According to rVV10, MnNi2O6 (space group P-31m) has a hole effective mass (harmonic mean over directions) of 3.240 m0, a G_Hill of 43.30 GPa, an isotropic Young's modulus in the Voigt–Reuss–Hill (VRH) scheme of 109.1 GPa, a c11 of 329.5 GPa, a c12 of 81.02 GPa and a c13 of 22.08 GPa.
At the DFT-PBEsol level, rhombohedral CsHF2 (space group R-3m, #166) shows a frequency of the lowest Γ-point optical mode (negative values denote imaginary frequencies) of 89.69 cm-1, an average electronic part of the relative permittivity of 1.860, a zero-frequency electronic refractive index (directional average) of 1.364 and a birefringence n_∥ − n_⊥ relative to the optic axis of 0.018.
At the SevenNet-l3i5 (machine-learned potential) level, orthorhombic SnO2 (tin oxide) (space group Pbca, #61) (+1% (001) biaxial strain) shows a strain energy E_s of 2.184 meV atom⁻¹ and a mean in-plane normal stress in the tension-positive convention of 2.733 GPa.
According to r2SCAN0, trigonal Al3P2Sb (space group P3m1, #156) (uniaxial strain ε = -2.4% along [11-20]) has a calculated minimum vertical band gap of 2.263 eV.
At the DFT-PBEsol level, rhombohedral MoV2C2 (molybdenum vanadium carbide) (space group R-3m, #166) (at the lattice parameters of TiV2C2) shows a mean density of states in a window of roughly ±0.2 eV centred on E_F of 0.737 states/eV per atom, a polarization-averaged intraband plasma energy of 5.528 eV, an intraband plasma frequency ω_p (E ∥ ab) of 5.292 eV, an unscreened plasma frequency along c of 5.971 eV, an orientationally averaged ρλ figure of merit of 6.500 10⁻¹⁶ Ω m² and an in-plane ρλ product of 7.056 10⁻¹⁶ Ω m².
At the DFT-PBEsol level, trigonal BaCu2Se2 (barium copper selenide) (space group P-3m1, #164) (at the lattice parameters of SrCu2Se2) shows a frequency of the lowest Γ-point optical mode (negative values denote imaginary frequencies) of 44.67 cm-1.
According to DFT (LDA), tetragonal Cu2GaSi (copper gallium silicide) (space group P4/mmm, #123) (at the lattice parameters of Ni2GaSi) has a mean density of states in a window of roughly ±0.2 eV centred on E_F of 0.358 states/eV per atom.
According to DFT-r2SCAN, rhombohedral SrLa2TiO6 (strontium lanthanum titanium oxide) (space group R-3, #148) has a ΔH_f of -3.46 eV per atom.
At the r2SCAN+D3(BJ)-ATM level, monoclinic ScBiSe2Cl2 (space group Cm, #8) shows an electron effective mass m* of 0.76 m0.
According to DFT-PBEsol, tetragonal K2TeO4 (space group I-42m, #121) has an electron effective mass m* of 0.83 m0.
According to DFT-r2SCAN, A15 V3Sn has a unit-cell parameter a of 4.935 Å, a theoretical density of 7.504 g/cm3, a mean nearest-neighbour (NN) spacing of 2.540 Å and a mean separation ⟨d⟩ between tin and its 12 closest neighbors of 2.759 Å. When it is measured, a = 4.94 Å (cubic).
According to M06-HF, tetragonal AgAuZnSiTe4 (space group I-4, #82) has a calculated E_g of 5.25 eV.
According to DFT-HSE06, Au6MgAl (space group Fm-3m) (remark: without LO-TO splitting) has a maximum zone-center phonon frequency (no LO-TO splitting) of 217 cm-1.
According to DFT-PBEsol, trigonal Cd2HgSTe2 (space group P3m1, #156) has a G_Hill of 14.08 GPa, an isotropic Young's modulus in the Voigt–Reuss–Hill (VRH) scheme of 38.28 GPa, a c11 of 67.89 GPa, a c12 of 36.00 GPa, a c13 of 31.76 GPa and a c33 of 75.15 GPa.
At the MACE-MPA-0 (machine-learned potential) level, tetragonal Zr-Ag-In compound ZrAgIn2 (space group P4/mmm, #123) shows a volume of 21.3 Å3/atom.
At the PET-OMat-S (machine-learned potential) level, hexagonal WN (tungsten nitride) (space group P63/mmc, #194) shows a total-energy difference E − E_Cm of 153.9 meV atom⁻¹.
At the DFT-PBEsol level, trigonal ordered TaZr0.5Ti0.5N2 (space group P3m1, #156) shows a c33 of 613.8 GPa, a c44 of 126.2 GPa, a Poisson's ratio (Voigt–Reuss–Hill average) of 0.272, a longitudinal wave speed c_L in a polycrystal of 6.993 km s⁻¹, a polycrystalline transverse sound velocity of 3.911 km s⁻¹ and a Debye temperature from elastic wave velocities of 592.5 K.
According to EAM (force field), hexagonal Ti-Al compound Ti2Al (space group P63/mmc, #194) (remark: without LO-TO splitting) has a maximum zone-center phonon frequency (no LO-TO splitting) of 281 cm-1.
At the DFT-PBEsol level, tetragonal Cu2AuBiSe4 (copper gold bismuth selenide) (space group I-42m, #121) shows a bulk modulus B of 67 GPa.
According to PBEsol+D3(BJ), Cd2Sn2AsSb3 (space group C2) (remark: doubtful: it includes the strain energy of another functional's geometry) has a ΔH_f of 0.07 eV per atom.
At the HISS level, rhombohedral ordered Sc0.4In0.4Al0.2N (space group R3m, #160) shows a calculated minimum vertical band gap of 4.215 eV.
According to PET-OMat-S (machine-learned potential), InAlO3 (space group R3c) has a G_Hill of 90.88 GPa, an isotropic Young's modulus in the Voigt–Reuss–Hill (VRH) scheme of 230.9 GPa, a c11 of 345.9 GPa, a c12 of 143.9 GPa, a c13 of 86.49 GPa and a c33 of 232.5 GPa.
According to DFT-PBEsol, trigonal Ir2Si3 (iridium silicide) (space group P-3m1, #164) (at the lattice parameters of Co2Si3) has a mean density of states in a window of roughly ±0.2 eV centred on E_F of 0.189 states/eV per atom, a polarization-averaged intraband plasma energy of 4.792 eV, an intraband plasma frequency ω_p (E ∥ ab) of 5.061 eV, an unscreened plasma frequency along c of 4.203 eV, an orientationally averaged ρλ figure of merit of 16.55 10⁻¹⁶ Ω m² and an in-plane ρλ product of 15.56 10⁻¹⁶ Ω m².
According to SevenNet-0 (machine-learned potential), tetragonal La2PtCuC (lanthanum platinum copper carbide) (space group P4/mmm, #123) has a volume of 22.7 Å3/atom.